a-In-Ga-O (cation ratio In:Ga = 1:5), Ga atom (bonded to 5 O; 3.51 Å from the defect) at an O vacancy with one H 4.1 Å away (charge +1; as H on metal; the missing O was bonded to 3 Ga; the metals nearest to the vacant site are Ga at 2.2 Å, Ga at 2.6 Å, Ga at 2.9 Å, Ga at 3.1 Å and Ga at 3.1 Å)
functional: r2SCAN
remark: such values missed their lab check; a learned potential made the glass
⁷¹Ga QCC (C_Q): -14.4 MHz
EFG asymmetry parameter η: 0.82

amorphous Ga-Zn oxide (Ga:Zn = 2:1), Ga atom (bonded to 4 O; 3.06 Å from the defect) at interstitial H (charge -1; as H on metal; nearest metals Ga at 1.7 Å, Ga at 1.8 Å, Zn at 2.7 Å, Zn at 3.0 Å and Ga at 3.1 Å)
functional: HSE06 on r2SCAN geometries
remark: such values missed their lab check; a learned potential made the glass; usually not the lowest form at this charge
⁷¹Ga QCC (C_Q): 6.9 MHz

a-Ga-Zn-O (cation ratio Ga:Zn = 5:1), Ga atom (bonded to 4 O; 3.72 Å from the defect) at an O vacancy (charge 0; the missing O was bonded to 3 Ga; nearest metals Ga at 1.5 Å, Ga at 1.6 Å, Ga at 2.3 Å, Ga at 3.4 Å and Ga at 3.4 Å)
functional: LAK on r2SCAN geometries
remark: such values missed their lab check; a learned potential made the glass
⁷¹Ga QCC (C_Q): 8.4 MHz

amorphous multicomponent oxide with In, Ga and Zn cations in a mole ratio of 2:3:1, Ga atom (bonded to 5 O; 3.59 Å from the defect) at an O vacancy (charge 0; the missing O was bonded to 1 In, 2 Ga and 1 Zn; nearest metals In at 1.6 Å, Ga at 1.7 Å, Ga at 2.3 Å, Zn at 2.8 Å and Ga at 3.4 Å)
functional: LAK on r2SCAN geometries
remark: such values missed their lab check; a learned potential made the glass
⁷¹Ga QCC (C_Q): 12.5 MHz

a-In-Ga-O (cation ratio In:Ga = 1:1), Ga atom (bonded to 5 O; 2.36 Å from the defect) at an O vacancy holding two H (charge +2; as one H on metal and a hydroxyl; the missing O was bonded to 3 Ga; nearest metals Ga at 1.9 Å, Ga at 2.0 Å, Ga at 2.4 Å, In at 3.3 Å and Ga at 3.3 Å)
functional: r2SCAN
remark: such values missed their lab check; a learned potential made the glass
⁷¹Ga QCC (C_Q): 18.7 MHz
EFG asymmetry parameter η: 0.25

amorphous In-Ga-Zn oxide (In:Ga:Zn = 1:2:1), Ga atom (bonded to 4 O at 1.83 to 1.85 Å), defect-free, quenched sample 5
functional: r2SCAN with semicore states
remark: such values missed their lab check; a learned potential made the glass; the sign means little, as η is near 1
⁷¹Ga QCC (C_Q): 13.1 MHz

amorphous Ga2O3, Ga atom (bonded to 5 O; 2.40 Å from the defect) at interstitial H (charge -1; as a hydroxyl; nearest metals Ga at 2.4 Å, Ga at 2.6 Å, Ga at 2.8 Å, Ga at 2.8 Å and Ga at 2.9 Å)
functional: HSE06 on r2SCAN geometries
remark: such values missed their lab check; a learned potential made the glass; metals trap two of the electrons
⁷¹Ga QCC (C_Q): 15.6 MHz

amorphous multicomponent oxide with In, Ga and Zn cations in a mole ratio of 1:4:1, Ga atom (bonded to 5 O at 1.84 to 2.05 Å), defect-free, quenched sample 6
functional: LAK on r2SCAN geometries
remark: such values missed their lab check; a learned potential made the glass
⁷¹Ga QCC (C_Q): -11.3 MHz